compound	space group	system	method	remark	result
SCl⁺ + SCl + 2e⁻ channel in electron ionization of gaseous S2Cl2	-	parent molecule: disulfur dichloride	r2SCAN-D4//ωB97X-D3(BJ)	not checked against measurements	thermochemical threshold E_th(0 K) 12.18 eV
diamond-cubic Ge	Fd-3m	S on Ge's site, charge +1, 1 unpaired electron, no free-carrier scattering, 1e20 defects/cm³	PBEsol (partly with r2SCAN force constants) + T-matrix and Boltzmann transport	the same calculation in r2SCAN missed its lab check on dopants that give free carriers; leaves out scattering by the defect's spin or reorientation; from a small supercell, whose images affect the defect strongly; the host's gap nearly or wholly closes in this functional; sensitive to a small gap between the defect's levels	LTC at 300 K with the defect modelled solely by its mass difference ΔM 46.4 W/m·K; κ_L (300 K, defect IFC perturbation only) 32.5 W/m·K
dipolar dissociation (DD) channel e⁻ + MoF(NH2) → [NH2]⁻ + [MoF]⁺ + e⁻ (gas phase)	-	-	ωB97M-V//ωB97X-D3(BJ)	not checked against measurements	thermochemical threshold E_th(0 K) 10.67 eV
clean (0001) surface of ruthenium	-	surface Ru atom (bonded to H and 9 Ru, and to Si of the adsorbate; 0.1 Å above the adsorbate-free surface's top heavy atom) beside reacted SiH(NMe2)3 (split into C6H18N3Si (on Ru) and H (on Ru)), coverage 0.99 per nm²	RPBE ΔSCF on r2SCAN+rVV10 geometries	its lab check passed, but had no case like this; other products may be lower	ruthenium 3d5/2 electron binding energy below the Fermi level after calibration against a single experimental peak 279.68 eV; Ru 3d5/2 chemical shift referenced to the substrate's own Ru 3d5/2 line -0.32 eV
SiF3N(CH3)2* → SiF2N(CH3)2* + F* on the Si-terminated NiSi2(111) surface	-	-	harmonic transition-state theory on optB88-vdW//rev-vdW-DF2	the same calculation in rev-vdW-DF2 missed its lab check on barriers; DFT didn't follow the whole path	log10 of the forward rate coefficient in s⁻¹ at 200 °C 4.3; log10 of the forward rate coefficient in s⁻¹ at 300 °C 5.4; log10 of the forward rate coefficient in s⁻¹ at 400 °C 6.2; log10 of the reverse rate coefficient in s⁻¹ per surface site at 300 °C, for unit coverages of the reacting species 3.4; reactive sticking coefficient at 300 °C (log10) -6.6
rock salt magnesium oxide	-	substitutional erbium impurity at the magnesium site (Er_Mg)	r2SCAN with HSE06 band edges + a polaron self-interaction correction	the host's gap may be too narrow; this method missed its lab check; 4f levels left out	transition level ε(0/1+) measured from the VBM 6.29 eV; transition level ε(0/1+) measured down from the CBM 0.25 eV
Ti substituting for W at the (211) twin boundary in C11b WSi2	-	most stable site, one solute atom per 0.85 nm²	r2SCAN	-	r_min(Ti–Si) measured from the solute 2.45 angstrom; r_min(Ti–W) measured from the solute 3.30 angstrom; Bader partial charge of the Ti impurity atom 1.21 e; Voronoi cell volume of the Ti solute 14.2 Å3
NH2(a) → NH(a) + H(a) on NiAl(110)-Al/Ni	-	-	optB88-vdW//rev-vdW-DF2	not checked against measurements	reaction energy at infinite separation of the adsorbed species -0.14 eV
freestanding HfO2 membrane with (110) faces and 5 cation layers, derived from the cubic Fm-3m polymorph	-	bare, held to its symmetry	r2SCAN+rVV10	the same calculation in HSE06 missed its lab check; keeps its phase only while its symmetry is held; the k-mesh can miss a band edge	ionisation energy I from bulk E_v (mean of top and bottom faces) 5.60 eV
amorphous InGaZnO4 with a low mass density of 5.24 g cm⁻³	-	O atom (neighbours Ga at 1.86 Å (which has 4 O), Zn at 1.99 Å (5 O), Zn at 2.06 Å (5 O), In at 2.34 Å (6 O)), defect-free, quenched sample 5	r2SCAN	not checked against measurements; a learned potential made the glass	O 1s binding energy shift without final-state effects, relative to the O average in the defect-free film 0.05 eV
amorphous In-Ga-Zn oxide (In:Ga:Zn = 3:1:1)	-	O atom (bonded to 4 In; 2.73 Å from the defect) at an O vacancy holding two H (charge 0; as two H on metals; the missing O was bonded to 3 In; nearest metals In at 2.0 Å, In at 2.2 Å, In at 2.5 Å, Zn at 2.6 Å and In at 3.6 Å)	r2SCAN	not checked against measurements; a learned potential made the glass; with the core hole its sign may differ	O 1s binding energy shift without final-state effects, relative to the O average in the defect-free film 0.00 eV; O 1s binding energy shift in the initial-state approximation, relative to the same atom without the defect -0.09 eV
α-quartz silica	P3221, No. 154	complex of the hydrogen interstitial and a substitutional germanium impurity at the silicon site (H_i–Ge_Si), charge +1, C1 symmetry, local vibrational mode: the highest of 2, mainly a stretch of O-H	r2SCAN	-	kinetic energy distribution (KED) fraction for the H atom in the defect 0.94; modal KE fraction (O neighbour, 0.99 Å from defect H) 0.06; inclination to the c axis of the motion of the hydrogen atom in the defect 83 degrees
TS of the oxidative addition Ni(CO)3(g) + CH4(g) → NiH(CH3)(CO)3(g)	-	singlet path	ωB97X-D3(BJ)	-	r_C–H (breaking bond) 2.79 angstrom; MBO(C–H) for the breaking bond 0.00; distance between the Ni and C atoms of the bond being made 2.07 angstrom; MBO(Ni···C) for the bond being formed 0.68; distance between the Ni and H atoms of the bond being made 1.45 angstrom; MBO(Ni···H) for the bond being formed 0.73
bare tungsten(110)	-	reaction Mo(MeCp)(CO)2(NO) → Mo(MeCp)(CO)(NO)* + CO* (Mo(MeCp)(CO)2(NO) = dicarbonyl(methylcyclopentadienyl)(nitrosyl)molybdenum), 1.13 nm² cell, gas at 10 Pa	transition-state theory on optB88-vdW//r2SCAN+rVV10	r2SCAN+rVV10 missed its lab check on sticking probabilities; the adsorbed molecule has a nearly broken bond; with estimated vibrations	log10 of the rate constant from the adsorbed state in s⁻¹ at 250 °C 8.1
aq. reaction producing P(O)(OH)2(OSiH3) + SiH4 from H3PO4 + Si2H6	-	undissociated molecules at 1 mol/L in pure water, no explicit solvent	PBE0-D3(BJ)/SMD//B3LYP-D4	checked against only a few measurements	free energy of reaction ΔG_r (T = 25 °C) -60.4 kJ/mol
gaseous BH2(OtBu)	-	name: (tert-butoxy)borane	CCSD(T)//ωB97X-D3(BJ)	not checked against measurements	vertical IE 10.72 eV; AIE 9.94 eV